Computed values

r²SCAN + spin-orbit coupling predicts that barium actinium protactinium arsenide (Ba₂AcPaAs₄) (P2/m) has a valence spin splitting of 0.00 meV, a valence spin splitting coefficient α of 0.00 eV Å, a conduction spin splitting of 0.00 meV and a conduction spin splitting coefficient α of 0.00 eV Å.
r²SCAN+rVV10 gives SrMg₅Bi₄ intermetallic (P3̄m1) a nearest neighbours (Mg–Bi) of 2.90 Å and a nearest neighbours (Sr–Bi) of 3.40 Å.